{"formula": "L10 AuCu", "case": "(101) surface", "xc": "r²SCAN", "remark": "on (101), O next to Cu, H to Au", "activation barrier E_a for H2O(ads) dissociation calculated with the r2SCAN functional [eV]": 1.42, "energy barrier for dissociating gaseous H2O on the surface (r²SCAN) [eV]": 1.10, "DFT-r2SCAN transition-state energy for bond cleavage in H2O [eV]": 1.099}
{"formula": "Ga2RuNp", "sg": "Cmcm, orthorhombic", "case": "(112) surface", "xc": "r²SCAN", "remark": "on (112), O next to Np, H to Np and Ru", "activation barrier E_a for H2O(ads) dissociation calculated with the r2SCAN functional [eV]": 0.58, "DFT-r2SCAN transition-state energy for bond cleavage in H2O [eV]": -0.325}
{"formula": "Pd", "case": "(111) surface", "xc": "r²SCAN", "remark": "on (111)", "activation barrier E_a for H2O(ads) dissociation calculated with the r2SCAN functional [eV]": 1.19, "energy barrier for dissociating gaseous H2O on the surface (r²SCAN) [eV]": 0.83, "E_FS(H2O dissociation, adjacent fragments, r²SCAN) [eV]": 0.22, "DFT-r2SCAN transition-state energy for bond cleavage in H2O [eV]": 0.829}
{"formula": "Zr5HfN6", "sg": "C2/m, monoclinic", "case": "(131) surface", "xc": "r²SCAN", "remark": "on (131), O next to Zr, H to N and Zr", "activation barrier E_a for H2O(ads) dissociation calculated with the r2SCAN functional [eV]": 0.15, "DFT-r2SCAN transition-state energy for bond cleavage in H2O [eV]": -0.532}
{"formula": "SnRh4Sb", "sg": "Cmcm, orthorhombic", "case": "(132) surface", "xc": "r²SCAN", "remark": "on (132), next to Rh", "activation barrier E_a for H2O(ads) dissociation calculated with the r2SCAN functional [eV]": 0.86, "energy barrier for dissociating gaseous H2O on the surface (r²SCAN) [eV]": 0.33, "E_FS(H2O dissociation, adjacent fragments, r²SCAN) [eV]": -0.20, "DFT-r2SCAN transition-state energy for bond cleavage in H2O [eV]": 0.329}
{"formula": "Zr4Ni2N", "sg": "Fd-3m", "case": "(111) surface", "xc": "r²SCAN", "remark": "on the ZrNi side of (111), O next to Zr, H to Ni and Zr", "activation barrier E_a for H2O(ads) dissociation calculated with the r2SCAN functional [eV]": 0.22, "E_FS(H2O dissociation, adjacent fragments, r²SCAN) [eV]": -2.35, "DFT-r2SCAN transition-state energy for bond cleavage in H2O [eV]": -0.976}
{"formula": "InAg6Li12", "sg": "R-3, rhombohedral", "case": "(0001) surface", "xc": "r²SCAN", "remark": "on (0001), O next to Li, H to Ag and Li", "activation barrier E_a for H2O(ads) dissociation calculated with the r2SCAN functional [eV]": 0.19, "E_FS(H2O dissociation, adjacent fragments, r²SCAN) [eV]": -2.38, "DFT-r2SCAN transition-state energy for bond cleavage in H2O [eV]": -0.628}
{"formula": "Ni2AuAl", "sg": "P4/mmm", "case": "(110) surface", "xc": "r²SCAN", "remark": "on (110), O next to Al, H to Al and Ni", "activation barrier E_a for H2O(ads) dissociation calculated with the r2SCAN functional [eV]": 0.46, "DFT-r2SCAN transition-state energy for bond cleavage in H2O [eV]": -0.111}
{"formula": "γ′-AlNi3", "case": "(111) surface", "xc": "r²SCAN", "remark": "on (111), O next to Al, H to Al and Ni", "activation barrier E_a for H2O(ads) dissociation calculated with the r2SCAN functional [eV]": 0.47, "energy barrier for dissociating gaseous H2O on the surface (r²SCAN) [eV]": 0.16, "DFT-r2SCAN transition-state energy for bond cleavage in H2O [eV]": 0.155}
{"formula": "W2VB4", "sg": "Immm, orthorhombic", "case": "(112) surface", "xc": "r²SCAN", "remark": "on (112), O next to W, H to B and W", "activation barrier E_a for H2O(ads) dissociation calculated with the r2SCAN functional [eV]": 0.82, "DFT-r2SCAN transition-state energy for bond cleavage in H2O [eV]": -0.04, "E_FS(H2O dissociation, adjacent fragments, r²SCAN) [eV]": -0.97}
{"formula": "LiNi6Si4", "sg": "P-6m2", "case": "(20-21) surface", "xc": "r²SCAN", "remark": "on the NiSi side of (20−21), O next to Li and Ni, H to Ni", "activation barrier E_a for H2O(ads) dissociation calculated with the r2SCAN functional [eV]": 0.52, "DFT-r2SCAN transition-state energy for bond cleavage in H2O [eV]": -0.117}
{"formula": "TiGe", "sg": "Pnma, orthorhombic", "case": "(210) surface", "xc": "r²SCAN", "remark": "on (210), O next to Ti, H to Ge and Ti", "activation barrier E_a for H2O(ads) dissociation calculated with the r2SCAN functional [eV]": 0.77, "DFT-r2SCAN transition-state energy for bond cleavage in H2O [eV]": -0.053}
{"formula": "Rh5Si3", "sg": "Pbam, orthorhombic", "case": "(041) surface", "xc": "r²SCAN", "remark": "on (041), O next to Si, H to Rh", "activation barrier E_a for H2O(ads) dissociation calculated with the r2SCAN functional [eV]": 0.82, "energy barrier for dissociating gaseous H2O on the surface (r²SCAN) [eV]": 0.17, "E_FS(H2O dissociation, adjacent fragments, r²SCAN) [eV]": -0.83, "DFT-r2SCAN transition-state energy for bond cleavage in H2O [eV]": 0.173}
{"formula": "Cu3Ag2", "sg": "P4/m", "case": "(121) surface", "xc": "r²SCAN", "remark": "on (121), O next to Cu, H to Ag and Cu", "activation barrier E_a for H2O(ads) dissociation calculated with the r2SCAN functional [eV]": 1.12, "energy barrier for dissociating gaseous H2O on the surface (r²SCAN) [eV]": 0.80, "DFT-r2SCAN transition-state energy for bond cleavage in H2O [eV]": 0.801}
{"formula": "Ir4CrV3", "sg": "Cmmm, orthorhombic", "case": "(221) surface", "xc": "r²SCAN", "remark": "on (221), O next to V, H to Ir and V", "activation barrier E_a for H2O(ads) dissociation calculated with the r2SCAN functional [eV]": 0.23, "E_FS(H2O dissociation, adjacent fragments, r²SCAN) [eV]": -2.04, "DFT-r2SCAN transition-state energy for bond cleavage in H2O [eV]": -0.681}
{"formula": "SnNa3Sb3", "sg": "P21/c, monoclinic", "case": "(010) surface", "xc": "r²SCAN", "remark": "on (010), O next to Na, H to Sb", "activation barrier E_a for H2O(ads) dissociation calculated with the r2SCAN functional [eV]": 0.82, "DFT-r2SCAN transition-state energy for bond cleavage in H2O [eV]": -0.027, "E_FS(H2O dissociation, adjacent fragments, r²SCAN) [eV]": -0.03}